Simulation summary

With sX-LDA, we obtain for PbCd2SSe2 (P3m1, trigonal) a calculated Eg of 0.7 eV. With HISS+SOC, we obtain for PbGeO4 (P21/c, monoclinic) a V/N of 10 Å³ per atom. Calculations on the Hf-Ir-Cu compound HfIrCu (Cmcm, orthorhombic) with HSE06 yield a lowest ω_opt(Γ) (< 0 if imaginary) of 82.86 1/cm. Calculations on lutetium copper selenide (LuCuSe2) (R-3m, rhombohedral) with HSE06 yield a ρ_calc of 5.870 g/cc, a mean nearest-neighbour (NN) spacing of 2.404 Å, an a of 4.159 Å, a cell length c of 22.46 Å and an average nearest-neighbor distance at the 6-coordinate Lu site of 2.820 Å. Experimentally, LuCuSe2 (trigonal, P-3) has a density of 7.35 g/cm³ (X-ray).